DFT results

cubic MoW (Fd-3m), (111) surface plane, film thickness 7.3 Å by r²SCAN+SOC → surface energy 3.82 J/m²
orthorhombic Pb2CaTe3 (Immm), (010) surface plane, film thickness 9.6 Å by DFT (LDA) → calculated smallest direct gap 1.253 eV
tetragonal In2AuBaGe (I4mm), (100) surface plane, film thickness 9.3 Å by DFT-HSE06 (remark: doubtful: it includes the strain energy of another functional's geometry) → surface energy 0.67 J/m²
rhombohedral AuPt2Ru (R-3m), (11-20) surface plane, film thickness 4.1 Å by DFT-r2SCAN → work function 5.24 eV
tetragonal Ag3MnS4 (I-42m), (100) surface plane, film thickness 14.0 Å by DFT-PBEsol → work function 5.55 eV
rhombohedral IrCu2Br6 (R-3) by r²SCAN+D3(BJ)-ATM → density of states within about 0.4 eV of the Fermi level 0.644 states/eV per atom, spin polarisation near the Fermi level -64.22 %, largest spin moment on one atom 0.285 μB
hexagonal Al3CuCa2 (P63/mmc) by SevenNet-l3i5 (machine-learned potential) → volume 20.4 Å³ per atom
HfTiPtS6 (P3m1), As substituting for S (site 6 of 6), 1 in 24 by MVS (remark: doubtful: the moment doesn't fit the electron count, so bands are partly filled on this k-mesh) → net spin moment of the cell 0.750 μB, largest spin moment on one atom 0.156 μB
SrCa8Pd6 (R-3), (11-20) surface, 8.6 Å film by rev-vdW-DF2 (remark: doubtful: it includes the strain energy of another functional's geometry) → surface energy 0.83 J/m²
tetragonal Sn4AgIr3Sr2 (P-4m2), neutral Sn vacancy defect (site 2 of 3), 30-atom supercell, referenced to the pure elements by rev-vdW-DF2 (remark: doubtful: it includes the strain energy of another functional's geometry) → formation energy 2.27 eV
rhombohedral AlRuBa2O6 (R-3m), neutral Al vacancy defect (site 2 of 2), 40-atom supercell, referenced to the pure elements by MACE-MPA-0 (machine-learned potential) (remark: not the ground state) → formation energy 7.05 eV
tetragonal Cu3RuS4 (I-42m), neutral antisite S on the Ru sublattice, 32-atom supercell, referenced to the pure elements by DFT-r2SCAN → formation energy 2.45 eV